DFT results

According to PBEsol on HSE06 geometries, a Mo_Zn center in ZnO (zinc oxide) (charge +2, spin 1, about C3v symmetry, nucleus: Zn with 4 O at 1.92 to 2.13 Å, 3.05 Å from the atom with the most spin, mean of 3 alike) has a quadrupole coupling constant of ⁶⁷Zn of 32.5 MHz and a ∫(ρ↑ − ρ↓) dV over the atom's Voronoi cell of 0.012 electrons.